With DFT (PBEsol), we obtain for ordered Cd₀.₃₇₅Zn₀.₆₂₅Se₀.₅Te₀.₅ (space group R3m) (under uniaxial strain of -2.25% in the [0001] direction) (remark: doubtful: the gap is so narrow that the bands may be crossed or inverted) a calculated minimum direct band gap of 0.116 eV. Calculations on PbZnO₂ (space group P4mm) with hybrid DFT (HSE06) yield a calculated minimum direct band gap of 2.068 eV. Calculations on Sc₂Te₃ (space group R3̄c) with B1WC yield a calculated minimum direct band gap of 1.110 eV. With B3PW91, we obtain for NaHgF3 (space group R3c) a calculated minimum direct band gap of 3.526 eV.